First-principles data

With r²SCAN with half a core hole, we obtain for an O atom (neighbours In at 2.18 Å (which has 5 O), In at 2.22 Å (5 O), In at 2.26 Å (6 O), In at 2.27 Å (5 O)) in amorphous InGaZnO4 (cooled at 270 K/ps) (defect-free, quenched sample 8, 1 eV broadening, energy scale calibrated to ZnO's measured peak) (remark: such values missed their lab check; a learned potential made the glass) an onset of the O K-edge absorption (where the cross-section reaches 0.25 Mb) of 531.14 eV, a centroid of the O K-edge absorption (over 528 to 548 eV) of 538.14 eV, a peak energy of the O K-edge absorption (1st of 3 peaks) of 533.1 eV, a peak energy of the O K-edge absorption (2nd of 3 peaks) of 537.5 eV and a peak energy of the O K-edge absorption (3rd of 3 peaks) of 547.0 eV.